DFT results

Within PET-OMat-S (machine-learned potential), La3LuPt4Sn2 in Amm2, orthorhombic is found to have a ΔH_f of -1.11 eV per atom. Within MS0, Mo3Se2Te4 in P3m1 (remark: doubtful: it includes the strain energy of another functional's geometry) is found to have a ΔH_f of -0.37 eV per atom.